Calculated properties

According to transition-state theory on optB88-vdW//r²SCAN+rVV10, the reaction Hf(NMe2)4 → Hf(NMe2)3* + NMe2* (Hf(NMe2)4 = tetrakis(dimethylamido)hafnium) at a full inhibitor layer of (dimethylamino)trimethylsilane (bound by SiMe3(NMe2) → SiC5H14N* + ½ H2; 2.0 per nm²) on bare W(110) surface (1.48 nm² cell, gas at 10 Pa) (remark: not checked against measurements; an unconfirmed saddle; other bonds change too; the inhibitors move aside, over an unknown barrier; the product can fall back, so it assumes a further step that takes 1 s; with estimated vibrations) has a log10(r<sub>net</sub> / s⁻¹) per site at 150 °C, competing reactions neglected of -29.7, a log10(r<sub>net</sub> / s⁻¹) per site at 250 °C, competing reactions neglected of -27.8 and a log10(r<sub>net</sub> / s⁻¹) per site at 350 °C, competing reactions neglected of -26.5. According to transition-state theory on r²SCAN+rVV10, the reaction BuSH → SBu* + H* (by S-H scission, opening one of the surface's Si-O bonds; BuSH = butanethiol) on α-cristobalite SiO<sub>2</sub>(101) surface with a single-silanol density of 4.9 nm⁻² (1.63 nm² cell, gas at 10 Pa) (remark: this method missed its lab check on sticking probabilities; the product can fall back, so it assumes a further step that takes 1 s; with estimated vibrations) has a log10(r<sub>net</sub> / s⁻¹) per site at 150 °C, competing reactions neglected of -26.7, a log10(r<sub>net</sub> / s⁻¹) per site at 250 °C, competing reactions neglected of -24.4, a log10(r<sub>net</sub> / s⁻¹) per site at 350 °C, competing reactions neglected of -22.8 and a log10(r<sub>net</sub> / s⁻¹) per site at 450 °C, competing reactions neglected of -21.7. At the transition-state theory on ωB97M-V//r²SCAN+rVV10 level, the reaction N-H* + HfCl4 → N-HfCl3* + HCl on a-Si<sub>3</sub>N<sub>4</sub> (F: 4.3 nm⁻², NH: 4.3 nm⁻²) (1.16 nm² cell, gas at 10 Pa) (remark: r2SCAN+rVV10 missed its lab check on sticking probabilities; its edge-sharing tetrahedra may be unusually reactive; one patch of a glass that a learned potential made; the slab has a lower form; with estimated vibrations) shows a log10(r<sub>net</sub> / s⁻¹) per site at 150 °C, competing reactions neglected of -2.6, a log10(r<sub>net</sub> / s⁻¹) per site at 250 °C, competing reactions neglected of -2.1, a log10(r<sub>net</sub> / s⁻¹) per site at 350 °C, competing reactions neglected of -1.7 and a log10(r<sub>net</sub> / s⁻¹) per site at 450 °C, competing reactions neglected of -1.4. According to transition-state theory on rev-vdW-DF2//r²SCAN+rVV10, the reaction MoO2Cl2 → MoO2Cl* + Cl* on Ru(0001)-(2×2)-O (0.25 ML, hcp sites) (1.01 nm² cell, gas at 10 Pa) (remark: this method missed its lab check on sticking probabilities; an upper limit; no saddle was found) has a log10(r<sub>net</sub> / s⁻¹) per site at 150 °C, competing reactions neglected of 4.3, a log10(r<sub>net</sub> / s⁻¹) per site at 250 °C, competing reactions neglected of 4.2, a log10(r<sub>net</sub> / s⁻¹) per site at 350 °C, competing reactions neglected of 4.2 and a log10(r<sub>net</sub> / s⁻¹) per site at 450 °C, competing reactions neglected of 3.9. According to transition-state theory on r²SCAN+rVV10, the reaction O-H* + Hf(MeCp)2Me2 → O-Hf(MeCp)Me2* + MeCpH (Hf(MeCp)2Me2 = dimethylbis(methylcyclopentadienyl)hafnium) at a full inhibitor layer of butanethiol (bound by BuSH + OH* → C4H9S* + H2O; 3.3 per nm²) on amorphous HfO2 with 6.7 OH per nm² (1.19 nm² cell, gas at 10 Pa) (remark: not checked against measurements; a higher saddle may lie on the way; a surface atom is drawn up, over an unknown barrier; an unconfirmed saddle; one patch of a glass that a learned potential made; the separated products may be too high; with estimated vibrations) has a log10(r<sub>net</sub> / s⁻¹) per site at 150 °C, competing reactions neglected of -29.6, a log10(r<sub>net</sub> / s⁻¹) per site at 250 °C, competing reactions neglected of -24.4 and a log10(r<sub>net</sub> / s⁻¹) per site at 350 °C, competing reactions neglected of -20.9. According to transition-state theory on rev-vdW-DF2//r²SCAN+rVV10, the reaction C2H5S* → C2H4 + SH* at a full inhibitor layer of ethanethiol (bound by EtSH → C2H5S* + ½ H2; 6.1 per nm²) on bare Cu(111) (1.48 nm² cell) (remark: r2SCAN+rVV10 missed its lab check on layers' densities and losses; with estimated vibrations) has a log10(r<sub>net</sub> / s⁻¹) per site at 150 °C, competing reactions neglected of -5.1, a log10(r<sub>net</sub> / s⁻¹) per site at 250 °C, competing reactions neglected of -1.6, a log10(r<sub>net</sub> / s⁻¹) per site at 350 °C, competing reactions neglected of 0.8 and a log10(r<sub>net</sub> / s⁻¹) per site at 450 °C, competing reactions neglected of 2.5. At the transition-state theory on rev-vdW-DF2//r²SCAN+rVV10 level, the reaction Mo(PhEt)2 → C16H19Mo* + H* (by C-H scission, on the surface's metal atoms; Mo(PhEt)2 = bis(ethylbenzene)molybdenum) at a full inhibitor layer of aniline (bound by aniline → C6H6N* + ½ H2; 4.5 per nm²), less one molecule per cell, on clean TiN(100) (1.78 nm² cell, gas at 10 Pa) (remark: not checked against measurements; a structure isn't fully relaxed; assumes that the H is carried off; other bonds change too; with estimated vibrations) shows a log10(r<sub>net</sub> / s⁻¹) per site at 150 °C, competing reactions neglected of -12.9, a log10(r<sub>net</sub> / s⁻¹) per site at 250 °C, competing reactions neglected of -10.8 and a log10(r<sub>net</sub> / s⁻¹) per site at 350 °C, competing reactions neglected of -9.3. At the transition-state theory on r²SCAN+rVV10 level, the reaction MoCl5 → MoCl4* + Cl* at a full inhibitor layer of 1-hexyne (bound by BuCCH → C6H9* + ½ H2; 5.9 per nm²), less one molecule per cell, on bare Mo(110) surface (1.54 nm² cell, gas at 10 Pa) (remark: not checked against measurements; from a constrained structure, not a true saddle; other bonds change too; the adsorbed precursor is ionized, so this holds only at about one per cell; the inhibitors move aside, over an unknown barrier; the product can fall back, so it assumes a further step that takes 1 s; the rate leaves out the wait in a deeper state, so may be far too fast; the top may be a constrained point on the way into the layer; with estimated vibrations) shows a log10(r<sub>net</sub> / s⁻¹) per site at 250 °C, competing reactions neglected of 4.1, a log10(r<sub>net</sub> / s⁻¹) per site at 400 °C, competing reactions neglected of 1.2 and a log10(r<sub>net</sub> / s⁻¹) per site at 550 °C, competing reactions neglected of -1.6.